1. Y_Mo-V_Te defect pair in a free-standing 2H-MoTe$_2$ monolayer: HSE (remark: such sites, shapes and spins missed their lab check) nearest-neighbour Y–Te distance in charge state +1 2.94 Å, net Bader charge of Y in the +1 charge state 1.69 e, nearest-neighbour Y–Te distance in charge state 0 2.95 Å, net Bader charge of Y in the 0 charge state 1.68 e, nearest-neighbour Y–Te distance in charge state -1 2.94 Å, net Bader charge of Y in the -1 charge state 1.67 e